First-principles data

formula  space group  case  method  result
Au₅Pb₂O₆ (gold lead oxide)  P3̄1m, #162  -  DFT (LDA)  density of states within about 0.4 eV of the Fermi energy 0.270 states/eV per atom
TiPtSi₂ (titanium platinum silicide)  P2₁/m, #11  +0.75% biaxial strain in the (001) plane  DFT-PBEsol  unit-cell parameter a 5.591 angstrom; b lattice parameter 3.727 angstrom; unit-cell parameter c 5.914 angstrom; mass density 8.063 g/cm³; mean nearest-neighbour (NN) spacing 2.466 angstrom; minimum first-shell distance around Ti 2.529 angstrom
MoVS₄ (molybdenum vanadium sulfide)  P6̄m2, #187  -0.5% biaxial strain in the (0001) plane  DFT-r2SCAN  magnetization M 0.16 μB per atom
Pt₂HgS₃ (platinum mercury sulfide)  P3̄m1, #164  -  MACE-MPA-0 (machine-learned potential)  bulk elastic modulus 55 GPa
CaF2  Fm-3m  -1% biaxial strain in the (001) plane  DFT-PBEsol  energy relative to the unstrained structure 2.040 meV/atom; mean in-plane stress σ_∥ (positive = tensile) -1.916 GPa
Pb₃Ge₅ (lead germanide)  Pm, #6  -  PET-OMAD-S (machine-learned potential)  bulk elastic modulus 45 GPa
NaLiClI  R3m, #160  at 2 GPa  LAK  calculated E_g^dir 4.136 eV
Al₄Se₃S  P3m1, #156  -  PBEsol+D3  calculated E_g 1.06 eV